DFT results

Q: What does WC give for In₂SiGeO₇ in #74 (remark: doubtful: it includes the strain energy of another functional's geometry)?
A: The alloy formation enthalpy from the Fd3̄m parent compounds In₂Si₂O₇ and In₂Ge₂O₇ is -1.588 meV atom⁻¹.